First-principles data

When Ru$_{3}$ScY$_{2}$ in No. 65 is calculated with r2SCAN, the average QTAIM atomic volume of Y is 14.0 Å3, the average QTAIM atomic volume of Sc is 10.5 Å3 and the average QTAIM atomic volume of Ru is 24.0 Å3.

When Rh$_{6}$Fe$_{5}$Cr in No. 71 is calculated with r2SCAN, the average QTAIM atomic volume of Cr is 10.4 Å3, the average QTAIM atomic volume of Fe is 10.3 Å3 and the average QTAIM atomic volume of Rh is 16.7 Å3.

We ran r2SCAN on Zn$_{4}$PtMg in No. 191 and found that its average QTAIM atomic volume of Mg is 5.5 Å3, its average QTAIM atomic volume of Pt is 22.8 Å3 and its average QTAIM atomic volume of Zn is 14.9 Å3.

We ran r2SCAN on Y2Pt4CuSb3 in P-4m2 and found that its average QTAIM atomic volume of Y is 16.8 Å3, its average QTAIM atomic volume of Pt is 24.1 Å3, its average QTAIM atomic volume of Cu is 14.2 Å3 and its average QTAIM atomic volume of Sb is 20.9 Å3.

When Ga$_{7}$Sr$_{2}$Si in No. 115 is calculated with r2SCAN, the average QTAIM atomic volume of Sr is 19.3 Å3, the average QTAIM atomic volume of Ga is 21.0 Å3 and the average QTAIM atomic volume of Si is 22.8 Å3.

When Rh$_{3}$MgB in No. 44 is calculated with r2SCAN, the average QTAIM atomic volume of Mg is 5.8 Å3, the average QTAIM atomic volume of Rh is 17.8 Å3 and the average QTAIM atomic volume of B is 6.8 Å3.

When Ag$_{2}$PdCa in No. 63 is calculated with r2SCAN, the average QTAIM atomic volume of Ca is 14.1 Å3, the average QTAIM atomic volume of Pd is 21.8 Å3 and the average QTAIM atomic volume of Ag is 23.0 Å3.

When TiBa$_{3}$S$_{5}$ in No. 140 is calculated with r²SCAN+rVV10, the average QTAIM atomic volume of Ba is 26.3 Å3, the average QTAIM atomic volume of Ti is 9.8 Å3 and the average QTAIM atomic volume of S is 31.4 Å3.